1. shorted thin-film capacitor of wurtzite-structured Al0.67Sc0.33N(0001) with Ti-terminated TiN(111) as top and bottom electrodes, d = 8 cation planes, chain-ordered alloy, rock-salt TiN strained to the film, ideal abrupt interfaces, one domain, W for the metal of the first electrode plane at the top interface, polarized away from the top interface: r2SCAN+rVV10 (remark: not checked against measurements) average out-of-plane polar cation–anion displacement in the bulk 0.50 Å